compound; case; theory; remark; ¹⁷O quadrupolar coupling constant C_Q [MHz]
amorphous InGaZnO4 of low density (4.75 g/cm³); O atom (bonded to 2 Ga and 2 Zn at 1.91 to 2.10 Å), defect-free, quenched sample 5; r2SCAN with semicore states; "such values missed their lab check; a learned potential made the glass"; -3.00